intermetallic Co₂Ni₇, (11-20) film, about 8 Å thick ({211} on the underlying cubic axes), with Cu for the outermost Ni; PBEsol; work function Φ 4.82 eV
intermetallic Mn₃Ga₂Al [Cmmm], (100) surface plane, 7.6 Å film; HSE06; work function Φ 4.21 eV
intermetallic Mg₂ZrRh [I4/mmm], (100) surface plane, 10.7 Å film; r2SCAN+SOC; work function Φ 3.71 eV
intermetallic CoPt, (001) film, about 7 Å thick, with Ni for the outermost Pt; optPBE-vdW; work function Φ 4.92 eV